Calculated properties

When PaNi2Al3 in P6/mmm is calculated with r2SCAN, the D_calc is 7.67 g/cm³, the E_compound − E_competing phases is -43 meV/atom, the E_coh per atom is 5.01 eV atom⁻¹ and the N(EF) is 0.48 per eV per atom. We ran r2SCANh on cubic AlH6NaSr in F-43m and found that its total magnetic moment per atom is 0.00 μB/atom. When triclinic FeNb2O6 in P1 is calculated with r2SCAN+U, the total magnetic moment per atom is 0.00 μB/atom. When dolomite (C2CaMgO6) is calculated with HSE06, the calculated band gap is 7.21 eV.